Computed values

TaSbO4F2 [I-42m]
functional: SevenNet-0 (machine-learned potential)
remark: doubtful: the cell and its end members may not have kept one structure
ΔE_mix vs. P42/mmc TaO2F and P42/mmc SbO2F: -34.49 meV/atom